Computed values

Task: estimate the r²SCAN result for V_Ge near the GeO$_2$/Ge(001) interface (d = 7.9 Å into Ge from interface 1, 4 bonded Ge neighbours) (remark: one site in one model; not converged with the cell's size; the same calculation in HSE06 missed its lab check).
Answer: (-1/-2) charge transition level above the Ge VBM 0.01 eV

Task: estimate the r²SCAN result for Lu2Au2In in P4/mbm (remark: not checked against measurements; the lattice has imaginary phonons at 295 K in one or more functionals).
Answer: ballistic-limit conductance per cross-sectional area, current crossing the (001) plane 0.647 ×10¹⁵ S/m², ballistic-limit conductance per cross-sectional area, current crossing the (100) plane 0.320 ×10¹⁵ S/m², ballistic-limit conductance per cross-sectional area, current crossing the (110) plane 0.307 ×10¹⁵ S/m², ballistic-limit conductance per cross-sectional area, current crossing the (101) plane 0.623 ×10¹⁵ S/m², ballistic-limit conductance per cross-sectional area, current crossing the (111) plane 0.602 ×10¹⁵ S/m² and ballistic conductance per area, mean over all planes 0.475 ×10¹⁵ S/m²

Task: estimate the rev-vdW-DF2 result for the band of the Hf-Cl stretch of Cl bonded to Hf (one mode per cell) at the reacting site after the step Zr-O-H* + HfCl4 → Zr-O-HfCl3* + HCl (earlier: ZrCl4 binds at O-H and loses Cl as HCl, then H2O replaces the grafted group's Cl with OH, releasing HCl (three times)) on α-cristobalite SiO$_2$(101) surface with 4.9 single silanol groups per nm² (A$_{cell}$ = 1.6 nm²) (remark: such values missed their lab check in r2SCAN+rVV10; the product may have lower forms; less sure, as it couples to atoms that were held).
Answer: band position (harmonic approximation) 319 1/cm

Task: estimate the PBE0-D3(BJ)/SMD//B3LYP-D4 with no outer waters result for the aqueous conversion of [As(C3H2O4)(OH)2]⁻ (seesaw, singlet, ligand bound by 2 carboxyl O) to [As(C3H2O4)(OH)2]⁻ (trigonal pyramidal, singlet, ligand bound by 1 carboxyl O) (ligand, in any protonation state: malonate) (remark: not checked against measurements).
Answer: change in standard Gibbs free energy at 25 °C 5.2 kJ mol⁻¹

Task: estimate the rev-vdW-DF2 with spin-orbit coupling result for PtS$_2$ under PtSSe (Se-Pt-S from the bottom), AbC BaC-stacked bilayer (stacking notation starts at the bottom, capitals mark anions, common in-plane lattice imposed on the layers) (remark: not checked against measurements).
Answer: calculated VBM–CBM gap 0.80 eV

Task: estimate the PBEsol on rescaled r2SCAN geometries result for an added oxygen atom in amorphous Ru$_{72}$B$_{28}$ (energetically most favourable site in one cell, with ruthenium neighbours 2.02, 2.06, 2.08 and 2.24 Å away, ZPVE omitted) (remark: not checked against measurements; a most stable site has a host atom moved to another place, and a lower one may have been missed; a learned potential made the glass).
Answer: solution energy per atom at the most stable site relative to triplet O$_2$ gas -0.87 eV

Q: What does DLPNO-CCSD(T)/CBS//B3LYP-D4 plus ωB97M-V/SMD solvation with no outer waters give for the formation of [Zr(C$_3$H$_7$NO$_2$)(OH)$_4$(H$_2$O)] and H$_2$O from [Zr(OH)$_4$(H$_2$O)$_2$] and C$_3$H$_7$NO$_2$ in aqueous solution (ligand, in any protonation state: β-alaninate) (remark: not checked against measurements, and ωB97M-V/SMD's mean absolute error on binding constants is 9.3 log units)?
A: The log K at 25 °C is 3.5.

Q: What does rev-vdW-DF2 give for the formation of CH$_2$CH$_2$OH* and H* from CH$_3$CH$_2$OH* on the Ir(111) slab with Cp preadsorbed at a surface density of 1.9 nm⁻² (lateral cell area: 1.61 nm²) (remark: this method missed its lab check on clean surfaces' barriers; the layer has a lower arrangement that the search missed)?
A: The reaction barrier measured from the adsorbed reactant is 0.83 eV and the reverse E$_a$ relative to isolated adsorbed products is 0.98 eV.

Task: estimate the r2SCAN+rVV10 result for a ferroelectric Pca2_1 ZrO$_2$(001) film sandwiched between Ti-terminated TiN(111) electrodes under short-circuit conditions (8 cation planes thick, rock-salt TiN strained to fit the film, abrupt single-domain model, polarization counted from cubic fluorite, with 1/2 H added for each outermost cation at its top interface, polarized away from the top interface) (remark: not checked against measurements; a band edge is near the Fermi level in r2SCAN+rVV10, so carriers may spill into the film).
Answer: out-of-plane E-field in the film (negative if depolarizing) -2.6 MV/cm

Q: What does ωB97M-V/SMD//B3LYP-D4 with no outer waters and a literature proton hydration energy give for the aqueous equilibrium [Au(HSO4)(H2O)3]²⁺ ⇌ [Au(HSO4)(OH)(H2O)2]⁺ + H⁺ (ligand, in any protonation state: sulfate) (remark: this method missed its lab check; the method's mean absolute error on like measurements is 4.1 log units)?
A: The ionisation constant pKa at 25 °C is -18.4 and the standard reaction Gibbs energy at 25 °C is -105.2 kJ mol⁻¹.

Q: What does ωB97X-D3(BJ) give for the transition state for the insertion reaction MoO$_2$Cl$_2$ + GeH$_2$ → MoO$_2$(GeH$_2$Cl)Cl in the gas phase (elementary reaction 2 of 2 in the spin-singlet route)?
A: The r_Mo–Cl (bond cleaved in the reaction) is 3.04 Å, the Mo–Cl Mayer BO (bond cleaved in the reaction) is 0.21, the separation of the molybdenum and germanium atoms between which the reaction forms a bond is 2.54 Å, the Mayer bond order (MBO) of the Mo–Ge bond created during the reaction is 0.90, the separation of the germanium and chlorine atoms between which the reaction forms a bond is 2.20 Å and the Mayer bond order (MBO) of the Ge–Cl bond created during the reaction is 0.89.

Task: estimate the HSE result for a vacancy–Mo defect pair (Vac$_{\mathrm{In}}$–Mo$_{\mathrm{In}}$) in bixbyite In$_2$O$_3$ (on In bonded to 6 O at 2.18 Å on average and In bonded to 6 O at 2.19 Å on average, magnetization 1 μB per cell at charge +1 and 0 μB per cell at charge 0) (remark: one charge is never the lowest (negative U); the host also self-traps holes; such energies were too low in their lab check).
Answer: E$_{em}$ for hole capture at q = 0 (vertical, if radiative) 0.10 eV and vertical absorption energy for exciting a valence band electron to the defect at charge +1 2.19 eV

Q: What does r2SCAN on r2SCAN+rVV10 geometries give for a Si atom (in a molecule with no bond to the surface; bonded to N and 3 C; one of 2 alike) of intact adsorbed SiMe3(NHSiMe3) on hydroxylated (0001) surface of α-Al$_2$O$_3$ with a bridging OH density of 15.3 nm⁻² (surface coverage 0.73 nm⁻²)?
A: The ground-state partial charge on Si from Bader analysis is 2.88 e, the q$_{Bader}$(Si) with the core hole (hole charge included) is 2.15 e and the ΔN$_{Bader}$ of the adsorbate (core-hole state minus ground state, overestimates charge transfer) is 0.06.

Q: What does PW6B95-D3(BJ)//ωB97X-D3(BJ) give for the gas-phase formation of TaCl$_2$I$_3$ and HCl from TaCl$_3$I$_2$ and HI by protonolysis (remark: the same calculation in ωB97M-V missed its lab check on activation energies)?
A: The singlet TS enthalpy relative to isolated reactants (T = 298 K) is 20.1 kJ mol⁻¹.

Task: estimate the DFT-LDA result for La-doped antipolar o-Hf$_{0.5}$Zr$_{0.5}$O$_2$ (Pbca), La on 6.25% of cation sites, 1.56% compensating and 1.56% uncompensated V_O as fractions of O sites (0 GPa, Hf$_{15}$Zr$_{15}$La$_2$O$_{62}$ quasirandom supercell, single configuration) (remark: not checked against measurements).
Answer: energy referenced to the polar Pca21 structure -9.3 meV per formula unit

Task: estimate the HSE result for Zn on Sn's site in rutile SnO2 in P42/mnm (charge -1, spin 1/2, about Cs symmetry, nucleus: Sn with 6 O at 2.02 to 2.09 Å, 4.82 Å from the atom with the most spin, mean of 2 alike).
Answer: local spin population from Voronoi analysis 0.000 electrons